Calculations on the Co_Ti defect in anatase titania (charge -2, spin 3/2, about C2 symmetry, nucleus: Co with 6 O at 2.02 to 2.13 Å, part of the defect and with the most spin) with DD-PBE0 on HSE06 geometries (remark: not checked against measurements) yield a CQ(⁵⁹Co) of 103 MHz.
With r2SCAN+rVV10, we obtain for the removal of one surface atom as HfF4(g) on fluorinated m-HfO2(001), with 7.6 bridging F per nm², after adsorbing 5.7 HF per nm² (1.05 nm² cell) (remark: not checked against measurements; a rebuilt layer, which a real surface needn't reach; an upper bound; the starting surface has a lower form) a ΔE_removal at the most favorable site found, with any ligands drawn from the surface of 4.87 eV.
With binary-encounter-Bethe (BEB) theory on Hartree-Fock orbitals with an ωB97M-V threshold, we obtain for gaseous Sn(CH2tBu)Cl3 (name: trichloro(neopentyl)tin) (remark: this method missed its lab check) a maximum total electron-impact ionization cross section of 24.6 Å².
With HSE06 hybrid DFT, we obtain for a nearest-neighbor Cl_O–Ta_Zr pair in monoclinic zirconium dioxide in P2_1/c (in its lowest form at each charge) (remark: not checked against measurements) an E(0/2-) - E_VBM of 5.06 eV, a pressure coefficient of the (0/-2) transition level relative to the valence band maximum of 17 meV/GPa and a pressure coefficient of the energy separation from the (0/-2) level up to the CBM of -20 meV/GPa.
With r2SCAN meta-GGA, we obtain for CuI in F-43m (in tension along [100], other stresses relaxed) a d(Cu–I) of the most stretched bond at tensile strain ε = 27.5% of 2.739 Å.
Calculations on an In atom (bonded to 5 O; to 6 O without the defect; 3.91 Å from the defect) at an O vacancy (charge +2; the missing O was bonded to 3 In and 1 Zn; nearest metals Zn at 2.1 Å, In at 2.5 Å, In at 2.6 Å, In at 2.8 Å and Zn at 3.1 Å) in amorphous In-Ga-Zn oxide (In:Ga:Zn = 5:1:3) with HSE06 on r2SCAN geometries (remark: such values missed their lab check, which had only other elements; a learned potential made the glass; includes a lasting rearrangement of the glass) yield a ¹¹⁵In quadrupole coupling C_Q (eQV_zz/h) of -297 MHz.
With B3LYP-D4/C-PCM, we obtain for the intermediate in the aqueous cleavage of the In-N bond of In(OH)F(H2O)-NHIn(OH)2(H2O) (a cluster model of InN) by HCl (3 further explicit waters, etchant at 1 mol/L, its parts already together, a path on which the metal first binds the new group; at this point: with the bond whole and a new group other than water on the metal) an angle of the new bond relative to the bond to the leaving group of 99 °.
With r2SCAN meta-GGA, we obtain for an In atom (with a share of the trapped electrons; neighbours O at 2.19, 2.19, 2.20 and 2.23 Å; nearest metal In at 2.77 Å; 4.04 Å from the defect) at interstitial H (charge -1; as a hydroxyl; nearest metals Ga at 2.4 Å, In at 2.7 Å, In at 2.8 Å, Ga at 2.8 Å and In at 3.0 Å) in amorphous InGaO_x (In/Ga = 2/1) (remark: a learned potential made the glass; it may ionize in a larger cell; metals trap two of the electrons, and in HSE06 such forms are almost never as stable as charge +1) an increase in s-electron count within the atomic sphere relative to the same atom without the defect of 0.14.
With LDA + Kubo-Greenwood on PBEsol geometries, we obtain for randomly placed Cl atoms on Al sites in Al3Sc in Pm-3m (2.9 per 100 lattice sites, or 4% of the Al sites, atoms at rest, averaged over directions) an electrical resistivity in the T → 0 limit of 48.7 uOhm cm and a ratio of residual resistivity ρ0 to defect content of 17 μΩ cm per % of sites.
With LDA + Kubo-Greenwood on PBEsol geometries, we obtain for randomly placed Rh atoms on W sites in W in Im-3m (12.0 per 100 lattice sites, atoms at rest, averaged over directions) an electrical resistivity in the T → 0 limit of 52.2 uOhm cm and a ratio of residual resistivity ρ0 to defect content of 4.4 μΩ cm per % of sites.
Calculations on the V_Pd–C complex in Pd2Si (palladium silicide) in P-62m (the lowest of the inequivalent Pd sites, C next to 2 Si and 2 Pd) with r2SCAN meta-GGA yield a C Bader charge of -1.59 e and a carbon atomic volume V from Bader partitioning of 12.9 Å³.
With LC-ωPBE-D3(BJ)/SMD//B3LYP-D4, we obtain for H3PO4 attack on an AlCl2(H2O)-AsH2 cluster representing AlAs with Al–As bond rupture in aqueous medium (3 further explicit waters, etchant at 1 mol/L, an alternative to the lowest path found, a path on which the metal first binds the new group) (remark: this method missed its lab check; the metal has fewer neighbors than in many solids, so may react far more easily than its film; the metal may hold too few waters; ωB97M-V's barriers on metals are below measured ones) an effective activation Gibbs energy at 25 °C (maximum rise above the lowest preceding minimum, reactants included) of 53.4 kJ mol⁻¹.
Calculations on the Fe_Si defect in 4H-silicon carbide in P6_3mc (4H polytype, hexagonal (h) Si site, charge +2, 2 unpaired electrons) with DFT (PBEsol) (remark: from a small supercell, whose images affect the defect strongly; sensitive to a small gap between the defect's levels) yield a smallest eigenvalue of the on-site force-constant matrix of Fe of 23.0 eV/Å², an intermediate principal value of the onsite force-constant tensor Φii of the iron atom of 23.0 eV/Å² and a largest eigenvalue of the on-site force-constant matrix of Fe of 23.1 eV/Å².
With r2SCAN+rVV10, we obtain for (La, Na) co-doped Ruddlesden-Popper Sr4Ti3O10 (2 La and 2 Na on Sr sites per 2 formula units) (lowest arrangement found, stress-free, space group Pc, the ideal Ruddlesden-Popper cell's axes a ≤ b) (remark: not checked against measurements; the Ruddlesden-Popper cell can't hold tilts that may lower it; its symmetry isn't settled; includes local shifts around the defects) an average polar displacement of Ti along a of 0.000 Å, a b component of the average Ti polar displacement of 0.000 Å and a mean Ti polar displacement along the c axis of 0.034 Å.
Calculations on the gas-phase reaction Mg(OMe)2 + NH3 → Mg(NH2)(OMe) + MeOH with PBE0-D3(BJ) (remark: not checked against measurements) yield an entropy change of the reaction at 298 K and 1 bar of 25 J/(mol K).
Calculations on an O atom (bonded to 2 In and 2 Zn; 3.53 Å from the defect) at interstitial H (charge -1; as H on metal; nearest metals In at 1.7 Å, Ga at 2.4 Å, Ga at 2.9 Å, In at 2.9 Å and In at 3.2 Å) in amorphous indium gallium zinc oxide with an atomic ratio of In:Ga:Zn = 3:1:1 with r2SCAN meta-GGA (remark: not checked against measurements; a learned potential made the glass; usually not the lowest form at this charge; without the cell's charged background, about 0.2 eV higher per unit of positive charge; with the core hole its sign may differ) yield an initial-state O 1s core-level shift (CLS) from the mean O binding energy in the defect-free film of 0.18 eV and an O 1s BE shift (initial state only, same atom, defective minus pristine) of 0.11 eV.
With DFT (PBEsol), we obtain for wurtzite AlN with Zn on 4.17% of the cation sites and O on 4.17% of the anion sites (stress-free, one quasi-random Al46Zn2N46O2 cell, uniform polarization reversal through the layered hexagonal structure) (remark: the same calculation in r2SCAN+rVV10 missed its lab check; real films switch at far lower fields) an Ec,int from the path's maximum slope, forward direction of 27.5 MV/cm and an intrinsic coercive field from max. dE/dP along the path, backward switching of 27.6 MV/cm.
Calculations on a shorted Hf0.5Zr0.5O2-based FeCAP (Pca21 phase, (001) orientation) with CoSi2(001) electrodes terminated by silicon (8 cation planes thick, ordered alloy, fluorite-type CoSi2 strained to fit the film, abrupt single-domain model, polarization counted from cubic fluorite, with 1/2 O added for each outermost cation at its top interface) with TASK on r2SCAN+rVV10 geometries (remark: not checked against measurements; the electrode is strained by up to 5.1%; such voltages were far off in lab checks, mostly with the wrong sign) yield a built-in voltage Vbi (top minus bottom electron barrier, D = 0) of 0.30 V.
Calculations on CH3CH(CH3)OH* → CH3CH(CH3)O* + H* on acac-precovered Mo(110) (2.3 acac/nm²) (1.75 nm² cell, acac: acetylacetonate) with optB88-vdW//rev-vdW-DF2 (remark: the same calculation in rev-vdW-DF2 missed its lab check on clean surfaces' barriers; the layer has a lower arrangement that the search missed) yield an activation barrier relative to the adsorbed reactant of 0.18 eV.
With optB88-vdW//rev-vdW-DF2, we obtain for the reaction NiCp2* → Ni(cyclo[CCHCHCHCH])(Cp)* + H* on Ni/Si-terminated NiSi(111) precovered with 5.2 CH3 per nm² (1.54 nm² cell) (remark: the same calculation in rev-vdW-DF2 missed its lab check on clean surfaces' barriers; the barrier may be too high, as the path starts above the reactants' lowest state; the layer rearranges into a higher form than its reference, and a lower one may exist) an activation barrier relative to the adsorbed reactant of 1.39 eV, a transition-state energy relative to the gas-phase reactant of 0.82 eV and a TS energy shift, covered minus clean surface, gas-referenced of 1.74 eV.
Calculations on the sublimation 1/2 In2(C12H27O4Si)2(Me)4(s) → InC14H33O4Si(g) (C12H27O4Si has SMILES CC(C)(C)O[Si]([O-])(OC(C)(C)C)OC(C)(C)C) (molecular crystal, space group Pnn2, 2 formula units per primitive cell, hypothetical packing copied from the Al analogue) with rev-vdW-DF2 (remark: this method missed its lab check on differences between like compounds; the real compound may be bridged, and far less volatile; this functional's sublimation energies depend on the pseudopotentials) yield an electronic energy change on sublimation (no vibrational terms) of 162.0 kJ mol⁻¹ and a molar enthalpy of sublimation at T = 298 K, taken as the electronic sublimation energy minus 2RT of 157.1 kJ mol⁻¹.
With DFT (PBEsol), we obtain for Hf0.5Zr0.5O2 in the centrosymmetric orthorhombic Pbcn structure with lanthanum substituting for 3.12% of the cations and hydrogen for 1.56% of the anions (stress-free, one quasi-random Zr16Hf15LaO63H cell) (remark: not checked against measurements) a pseudocubic short-axis length of 4.978 Å, a length of the middle pseudocubic axis of 5.199 Å and a longest pseudocubic axis of 5.671 Å.
Calculations on NiAl (CsCl prototype), Σ5 (210)[001] symmetric tilt GB, Ti on Ni site (one solute atom per 0.73 nm²) with r2SCAN meta-GGA (remark: not checked against measurements; the host has moments that may be an artifact) yield a change in Griffith work of interfacial separation per solute atom (Rice-Wang, negative if embrittling), solute at the energetically preferred site on either fracture surface of -0.79 eV, an areal change in separation energy caused by the solute, for the most favorable site on either fracture surface of -0.17 J m⁻² and a surface segregation energy from a substitutional site in bulk NiAl, solute at its most stable site on either fracture surface (negative if bound) of -1.88 eV.
Calculations on a B atom (in BCl2; bonded to 2 Cl, and to O of the surface) of reacted BCl3 (split into BCl2 (on O and Zn) and Cl (on Zn)) on bare wurtzite ZnO(10-10) (coverage 0.75 per nm²) with PBEsol ΔSCF on r2SCAN+rVV10 geometries (remark: its lab check passed, but had no case like this; other products may be lower; less sure, as electrons probably drifted into a level that the hole pulls down) yield a B 1s core-level binding energy (CLBE, from the surface's pre-adsorption vacuum level, aligned to one measured peak) of 198.39 eV.